Simulation summary

Calculations on the neutral gold vacancy in TiAuAl intermetallic (space group P63/mmc, #194) (gold-rich environment) with r2SCAN yield an E_f (unrelaxed) of 2.80 eV and a Δμ_tot of 0.1 μB.
With r2SCAN, we obtain for a (100)-oriented surface of MgAg2In intermetallic (space group Fm-3m, #225) (terminated by a half-occupied layer of Ag over MgIn) an out-of-plane displacement of outer silver atoms (positive away from the slab centre) of -0.35 Å.
With r2SCAN+rVV10 with HSE06 band edges, we obtain for Se on As's site in orpiment (As2S3) (space group P21/c) (site 4e at 0.1 0.31 0.23) a zero-phonon line for hole capture in charge state -1 of 1.46 eV, a reorganization energy for hole capture by the q = -1 defect of 0.78 eV, an avg. phonon energy (h⁺ capture at q = -1) of 9 meV, a lower-bound Huang-Rhys factor for capture of a hole by the defect with charge -1 of 83.5, a classical hole capture barrier (q = -1) of 0.15 eV and a PL peak position for radiative hole capture by the -1 charge state of 0.68 eV.
Calculations on a (101)-oriented surface of copper oxide (Cu2O) (space group Imma, #74) (terminated by a half-occupied layer of Cu over Cu3O2) with r2SCAN yield a surface energy γ of 0.43 J m⁻².
With r2SCAN, we obtain for calcium molybdenum sulfide (CaMo6S8) (space group R-3, #148) a V/N of 18.7 Å^3/atom.
Calculations on the silicon vacancy neighboring oxygen at an interstitial site in zinc blende SiGe (ordered mixed crystal) with r2SCAN (remark: v_Si–O_i(-2) can rearrange into a lower defect) yield a binding energy ((V(Si)–O(i))^-2 from V(Si)^-2 + O(i)^0, energy released on pairing) of 0.97 eV.
With r2SCAN, we obtain for a (010)-oriented surface of Ga2Ge2O7 (space group P21/c, #14) (terminated by O over O and Ga, from the bulk band edges) a conduction band minimum below the vacuum level of 4.92 eV.
With r2SCAN with HSE06 band edges, we obtain for chlorine incorporated on the oxygen sublattice in strontianite (SrCO3) (space group Pnma, #62) (4c site at fractional coordinates (0.1, 0.25, 0.59), growth optimized for forming this defect) a defect formation energy with EF halfway between the VBM and CBM of 2.96 eV.